Simulation summary

Compound & Case & Theory & Remark & Minimum log10 ratio of the uptake rate on Cu(111) to that on SiOCH at 250 °C & Upper limit of log10(R_Cu(111)/R_SiOCH) for uptake at 250 °C \\
\hline
bare Cu(111) versus methylated amorphous SiO2 (a model of SiOCH), with 2.8 Si-CH3 and 1.4 OH per nm² & initial uptake of RuO4 after the inhibitor acetic acid (100 Pa; a layer with a one-molecule gap in each cell wherever it stays, which leaves SiOCH with none), precursor at 10 Pa & transition-state theory on rev-vdW-DF2//r2SCAN+rVV10 (no better than guessing on published processes) & this method missed its lab check on sticking probabilities; first steps on ideal surfaces, not a film's selectivity; one patch of a glass that a learned potential made; the limits are for a further step that takes 1 s or no time; the slab may have a lower form; this approach missed its lab check on selectivity; uptake on Cu(111) is rough; uptake on SiOCH may be too low & -0.5 & 11.9 \\